Calculated properties

We ran one-shot HSE06 on r2SCAN+rVV10 orbitals and geometries on an unsupported 6-cation-layer (001) slab cleaved from ferroelectric o-ZrO2 (Pca21) (c-axis polarization, (1×2) surface cell, passivated with 2 OH⁻ at the positive polar face and 2 H⁺ at the negative polar face, 1 Y on Zr sites plus 1 H interstitials in a 53 Å² cell, dopants in the top cation layer at the negative polar face) (remark: not checked against measurements) and found that its solution energy, taking up bixbyite Y2O3 and H2O and giving off monoclinic ZrO2 is -1.382 eV per Y.